DFT results

Q: What does PBEsol ΔSCF on r2SCAN+rVV10 geometries give for a surface Cu atom (bonded to H and 9 Cu, and to Si of the adsorbate; 0.1 Å above the adsorbate-free surface's top heavy atom) beside reacted SiH3Cl (split into ClH2Si (on Cu) and H (on Cu)) on bare Cu(111) surface (adsorption density 1.14 nm⁻²) (remark: its lab check passed, but had no case like this; other products may be lower)?
A: The Cu 2p3/2 XPS peak position on a Fermi-referenced binding-energy scale calibrated with one measured line is 933.11 eV and the Cu 2p3/2 relative binding energy (substrate line set to zero) is 0.30 eV.

Task: estimate the DD-RSH-CAM result for Ir on Hf's site in HfO2 (Pca21).
Answer: lowest stable net charge -3 e

Task: estimate the r2SCAN+rVV10 result for pseudomorphic Fe on Rh(111) (remark: this method missed its lab check on wetting; the slab's magnetism may be an artefact).
Answer: layer 1 addition energy per atom, relative to the equilibrium bulk metal (negative: wets) 0.04 eV, incremental formation energy per atom of layer 2 vs. unstrained bulk metal 0.01 eV, incremental formation energy per atom of layer 3 vs. unstrained bulk metal 0.13 eV, difference in surface energy between the 1 ML-covered and clean substrate, film atoms referenced to the bulk metal 0.11 J/m^2, E_b per atom at 1 ML vs. free atoms (positive = bound) 4.84 eV and energy of the substrate-capped first monolayer relative to the uncapped overlayer, per film atom -0.41 eV

Q: What does ωB97M-V//r2SCAN+rVV10 give for the reaction Cl* + Si2H6 → SiH3* + SiH3Cl on Si(100)-(2×1), with one Cl on each dimer atom (1.18 nm² cell) (remark: not checked against measurements)?
A: The overall reaction energy, separated reactants to separated products is -0.37 eV.